DFT results

Within LAK on r²SCAN geometries, a Zn atom (bonded to 4 O; 3.69 Å from the defect) at an O vacancy holding one H (charge +1; as H on metal; the missing O was bonded to 2 In, 1 Ga and 1 Zn; nearest metals Ga at 1.8 Å, Zn at 2.2 Å, In at 2.6 Å, In at 2.8 Å and Ga at 3.3 Å) in a-InGaZnO4 (cooling rate 270 K/ps) (remark: such values missed their lab check; a learned potential made the glass) is found to have a zinc-67 quadrupolar coupling C_Q of 25.4 MHz.